First-principles data

ωB97X-D3(BJ) gives gaseous AgF2 (name: silver difluoride) a r(Ag-F) (center to ligand) of 1.906 angstrom and a F–Ag–F angle of 180 °.